First-principles data

According to PET-MAD-S 1.6 (machine-learned potential), Cu3CoNi2P3 [Amm2] (-1.5% biaxial strain in the (010) plane) has a strain energy per atom of 3.552 meV/atom and a direction-averaged in-plane stress σ_ip (positive for tension) of -3.402 GPa.

According to LDA, monoclinic Pb3Se2Te [C2/m, No. 12] ((001) in-plane biaxial strain of +2%) has a strain energy per atom of 6.216 meV/atom and a direction-averaged in-plane stress σ_ip (positive for tension) of 1.650 GPa.